DFT results

H3PO4 attack on a Ga(OH)2(H2O)-AsH2 cluster representing GaAs with Ga–As bond rupture in aqueous medium, microsolvated by 3 extra waters, 1 mol/L etchant, metal binds the entering ligand first; ωB97M-V/SMD//B3LYP-D4 (remark: this method missed its lab check; includes the metal's uptake of water; the metal may hold too few waters); second-intermediate free energy referenced to the free reactants (bond not yet broken, entering group other than water bonded to the metal, 25 °C) -5.3 kJ/mol
the aqueous cleavage of the Si-O bond of SiH-O at a corner of the cage Si4O6, whose other corners bear H (a cluster model of hydrogen silsesquioxane) by water (helped by H3PO4), 3 further explicit waters, etchant at 1 mol/L, associative path; PBE0-D3(BJ)/SMD//B3LYP-D4 (remark: this method missed its lab check); ΔG(IM2) relative to isolated reactants (adduct, T = 25 °C) 38.3 kJ/mol
aqueous etching reaction in which HF acts with HCl to split the Si–N bond of Si(NHSiH3)2(OH)-NHSiH3 (a model cluster for Si3N4), 3 extra explicit H2O, [preassociated etchant] = 1 M, associative mechanism; ωB97M-V/C-PCM//B3LYP-D4 (remark: this method missed its lab check); ΔG(IM2) relative to isolated reactants (adduct, T = 25 °C) -7.7 kJ/mol; Gibbs free energy of the third intermediate (adduct) relative to the separated reactants at 25 °C -45.8 kJ/mol